| Formula | System | Method | Ionization energy [eV] |
|---|---|---|---|
| Hf1 S1 Se1 | freestanding sheet | PBEsol | 5.67 |